Computed values

At the r²SCAN+rVV10 on rev-vdW-DF2 geometries level, an ordered monolayer of the thiol C6HF5S (R-SH → RS* + ½ H2, R = pentafluorophenyl) on clean Al(111) (areal density 2.9 nm⁻², 1-molecule supercell) (remark: not checked against measurements) shows a work function of the bare surface of 4.14 eV.